## cubic GaN (110) covered by SnO$_{2}$ (110)
r2SCAN+rVV10 with HSE06 band edges results
valence offset (film less substrate): -2.27 eV
conduction offset (film less substrate): -2.42 eV

## Hg$_{5}$Al$_{2}$Te$_{8}$ (I-4m2)
HSE06 with spin-orbit coupling where it matters, over all directions results
mean electron mass: 0.10 m_e

## InSn2ON3 (R-3m), (01-18) surface
r2SCAN meta-GGA results
remark: may be polar
surface energy: 1.7 J/m2

## KMgF$_{3}$ (100)/hexagonal ZnS (10-10) [4H polytype]
r2SCAN+rVV10 results
work of separation: 0.525 J/m²
shortest distance across: 2.00 Å
interface dipole: -0.941 eV